Calculated properties

intermetallic SrMg6La5, (001)-oriented slab, parent-cubic {110} orientation, thickness of about 8 Å, with replacement of the outermost lanthanum by lutetium by HSE06 → WF 3.4 eV
intermetallic NbWMn4 [#164], (10-10) surface plane, film thickness 12.2 Å by HSE06 (remark: doubtful: the cells may be in different spin or electronic states, so their differences needn't come from the stated change) → WF 4.4 eV
intermetallic Ti2Pt3Zn2 [#166], (0001) surface plane, film thickness 13.2 Å by PBEsol → WF 4.5 eV
intermetallic VCu2 [#139], (100) surface plane, film thickness 8.8 Å by PBEsol → WF 4.4 eV
intermetallic Rh3CoGa4 [#123], (110) surface plane, film thickness 6.3 Å by HSE06 (remark: doubtful: the k-mesh, or the interpolation on it, may be too coarse) → WF 4.7 eV
intermetallic Zn7Al [#139], (100) surface plane, film thickness 9.7 Å by r2SCAN → WF 4.5 eV
Nb3WMo2 [Cm], (010) surface, 8.0 Å film by optB88-vdW → WF 3.9 eV
intermetallic Co4ZnAl5 [#123], (110) surface plane, film thickness 6.0 Å by r2SCAN → WF 4.8 eV